Formula  Symmetry  Case  Functional  Remark  Electron effective mass [m0]
ScFeCl$_{6}$  -  freestanding sheet, in-plane ε$_{xx}$ = ε$_{yy}$ = -1%  PBE  doubtful  3.56
Ba2LaNbO6  C2/m  -  RPBE  -  0.78
ordered Ga$_{0.25}$Al$_{0.75}$As$_{0.25}$Sb$_{0.75}$  Cm  (100) in-plane biaxial strain of +1%  PBE+D3(BJ)  -  0.05
ZnGeO$_{3}$  C2/c  uniaxial strain ε = +1.2% along [001]  PBE  -  0.29